Computed values

α-cristobalite SiO2(101) with 4.9 single silanols per nm², band of the bend of OH bonded to Si (mixed with the Si-O stretch of OH bonded to Si; motion of the slab's own bonds; the lower in wavenumber of 2 such; one mode per cell) at the reacting site before the step O-SiMe3* + AlMe3 → O-AlMe2* + SiMe4 (earlier: SiMe3(NMe2) binds at O-H and loses NMe2 as HNMe2), 1.6 nm² cell; PBEsol (remark: not checked against measurements); infrared intensity per cell for polarization perpendicular to the surface 6.7 km/mol